Simulation summary

Crystal  Symmetry  System  Theory  Result
CrMn2Se3  Immm  (100) surface, 3.7 Å film  PBEsol  work function Φ 4.45 eV
TaHfCo₃Ga  P6̄m2, no. 187  -  MACE-MPA-0 (machine-learned potential)  bulk modulus B 183 GPa